DFT results

## monoclinic La4PdIn (C2/c)
r2SCAN results
absorption cross section per particle volume (C_abs/V) for a small sphere immersed in water, 400 to 700 nm: 21 μm²/μm³
absorption cross section per particle volume (C_abs/V) for a small sphere immersed in water, 700 to 1350 nm: 4.4 μm²/μm³

## monoclinic KSr2NpBr8 (P2/m)
HSE06 results
calculated energy gap: 3.78 eV